DFT results

rhombohedral Pd3Au2In2Sn(11-20) [R3m, #160], film 8.8 angstroms in thickness; HSE06 (remark: doubtful: the cells may differ in a second way, such as a distortion that only some of them made, so their differences needn't come from the stated change); near-Fermi-level density of states (DOS, window half-width ≈ 0.2 eV) 0.334 states/eV per atom
triclinic Ag3AuAl4S2Te6 [P1, #1]; PET-OMAD-S+D3(BJ) (machine-learned potential) (remark: doubtful: the cell and its end members may not have kept one structure); E_mix (ref. Ag2Al2STe3 and Au2Al2STe3, both P1) 5.449 meV/atom